{"formula": "C6H6/Ir(100)", "xc": "rev-vdW-DF2", "d_min(C–Ir), adsorbate C to surface Ir [Å]": 2.13, "longest C–C bond in the adsorbed species [Å]": 1.47}